DFT results

Sc<sub>2</sub>InGaO<sub>6</sub> (P-3m1), biaxial ε<sub>∥</sub> = -0.8%, (0001) plane | PW91 | hole mass (harmonic mean over directions): 0.731 m_e
Cd2SnSiN4 (Pc), +4.5% shear strain between [010] and [001] | HSE06@PBE | computed band gap: 1.55 eV
InGaAlN<sub>3</sub> (Cm) | PET-MAD-S 1.6 (machine-learned potential) | formation energy: -0.77 eV/atom
Ni<sub>2</sub>SiAs (Pmn2<sub>1</sub>) | DFT-r2SCAN (remark: doubtful: it relaxed to a cell whose proportions differ from the given one's by over 8%) | volume: 13.1 Å³/atom
PtMn<sub>3</sub> (Pm-3m), same cell size and shape as PtNi<sub>3</sub> | MACE-MPA-0 (machine-learned potential) | shear modulus (Hill average): 116.1 GPa | Young's modulus (Hill average): 283.2 GPa | elastic constant C11: 260.4 GPa | elastic constant C12: 122.1 GPa | elastic constant C44: 164.2 GPa | Poisson's ratio (Hill average): 0.219
PbNb2O6 (R3), +1% biaxial strain in the (0001) plane | DFT-PBE (remark: doubtful) | mean electron effective mass: 5.66 m_e
In<sub>4</sub>GaBi<sub>5</sub> (R3m), +2.25% biaxial strain parallel to (0001), zero out-of-plane strain | DFT-PBE | energy relative to the unstrained cell: 8.517 meV/atom | mean in-plane stress, positive in tension: 1.458 GPa
hematite (iron sesquioxide), biaxial ε<sub>∥</sub> = +3%, (0001) plane | DFT-r2SCAN | lattice constant a: 5.193 Å | lattice constant c: 13.35 Å | density: 5.105 g/cm³ | mean distance to the nearest neighbour: 1.947 Å | shortest distance from O to its first shell of neighbours: 1.947 Å | longest distance from O to its first shell of neighbours: 1.948 Å; vs observed: unstrained Fe2O3 (R-3c): density 5.25 g/cm³ (288 to 293 K); unstrained Fe2O3 (α (hematite), R-3c): a = 5.038, c = 13.78 Å (powder, X-ray diffraction)